DFT results

When PdNiCo4Fe6 in I4/mmm, #139 is calculated with PET-OMat-S (machine-learned potential), the bulk modulus K is 171 GPa.
We ran DFT-r2SCAN on MgAgAs-type hafnium nickel stannide (110) (8.6 Å slab) and found that its surface energy per unit area is 2.10 J/m².
When Zr2CN in P4/mmm, #123 is calculated with TPSS, the near-Fermi-level density of states (DOS, window half-width ≈ 0.4 eV) is 0.259 states/eV per atom.
We ran DFT-PBEsol on barium diazenide (010) in C2/c, #15 (8.7 Å slab) and found that its avg. NN distance r_NN is 1.687 Å, its film thickness measured between the outermost atomic centers is 7.317 Å and its minimum interatomic distance is 1.192 Å.
When a neutral Ta-on-Mo antisite in MoTaN2 in P-6m2, #187 (vs. pure elements, 36 atoms/cell) is calculated with DFT-PBEsol, the defect formation energy is -1.96 eV.
We ran DFT-r2SCAN on substitutional Cd on the Al site (next to 4 As) in Al2PAs in R3m, #160 (1/16 substitution) (remark: doubtful: the moment doesn't fit the electron count, so bands are partly filled on this k-mesh) and found that its computed widest band gap in the vicinity of the Fermi level is 1.179 eV and its computed E_gap (HOMO-LUMO) is 0.000 eV.
We ran DFT-PBE on substitutional Si on the In site in corundum-type diindium trioxide (1/12 substitution) and found that its cell length a is 5.519 Å, its length of lattice vector c is 14.67 Å, its avg. dopant–NN distance (6 neighbors) is 1.884 Å and its relative change in volume per atom is -2.616 %.
We ran PET-OMAD-S+D3(BJ) (machine-learned potential) on substitutional Al on the Si site in Ge7Si in Pmn2_1, #31 (1/4 substitution) and found that its substitution energy E_sub is 0.33 eV.
When AlV (110) in P4/mmm, #123 (7.6 Å slab) is calculated with DFT-PBEsol, the near-Fermi-level density of states (DOS, window half-width ≈ 0.2 eV) is 0.793 states/eV per atom.
When Sn2SSe (11-20) in R-3m, #166 (8.3 Å slab) is calculated with DFT-r2SCAN (remark: doubtful: it includes the strain energy of another functional's geometry), the surface energy per unit area is 0.12 J/m².
When an atomically thin sheet of platinum(IV) selenide is calculated with DFT-PBEsol, the computed energy band gap is 1.41 eV.
When a sheet of MoSeTe in C2/m (1 layer) is calculated with HSE06@PBE, the computed lowest direct band-gap energy E_dir is 1.662 eV.
When a neutral vacancy on the Ga sublattice in wurtzite gallium mononitride (supercell of 36 atoms, under gallium-rich conditions) is calculated with DFT-PBE, the defect formation energy is 6.96 eV.
When GaAlSbBi (11-20) in R3m, #160 (4.5 Å slab) is calculated with DFT-PBEsol (remark: doubtful: it includes the strain energy of another functional's geometry), the surface energy per unit area is 0.43 J/m².
We ran DFT-r2SCAN on MnRuO3 in R3c (remark: doubtful) and found that its near-Fermi-level density of states (DOS, window half-width ≈ 0.4 eV) is 0.405 states/eV per atom, its degree of spin polarisation around E_F is 96.24 % and its largest atomic spin magnetic moment is 3.458 μ_B.
Experimentally, ZnO (P63mc) has a bulk modulus of 139.9 GPa (ultrasonics). When ZnO in F-43m is calculated with SevenNet-l3i5 (machine-learned potential), the bulk modulus K is 136 GPa.
When GaInO3 (0001) in R-3, #148 (4.8 Å slab) is calculated with DFT-PBE, the ionisation energy is 5.29 eV.
When the (100) surface of In4GaPAs4 in I-4m2 (6.3 Å film) is calculated with DFT-HSE06, the E_vac − E_CBM is 4.40 eV.
When an atomically thin sheet of 1T-iron dichloride in P-3m1, #164 (1-layer) is calculated with PW91, the magnetic moment is 1.33 μB per atom.
We ran RPBE+D3 on an atomically thin sheet of Sn2SiGeSe8 and found that its E_vac − E_CBM is 5.25 eV.
When Al2Ga2SiO8 in C2/m, #12 is calculated with DFT-PBE, the polycrystalline transverse sound velocity is 4.717 km/s and the elastic Debye temperature θ_D is 719.7 K.
We ran DFT-r2SCAN on the (11-20) surface of Nb2MoCN2 in P-6m2 (8.9 Å film) and found that its work function φ is 4.17 eV.
We ran HSE06@PBE on a neutral native O interstitial in Ta2YLaO8 in P2, #3 (24-site supercell) and found that its computed widest band gap in the vicinity of the Fermi level is 5.724 eV and its computed E_gap (HOMO-LUMO) is 5.724 eV.
In the lab, LiF (Fm-3m) shows a = 4.01 Å and a density of 2.6 g/cm³ (rock-salt). We ran DFT-PBE on LiF in Fm-3m and found that its cell length a is 4.059 Å, its ρ is 2.576 g/cc, its avg. NN distance r_NN is 2.030 Å and its average bond length from F to its 6 closest atoms is 2.030 Å.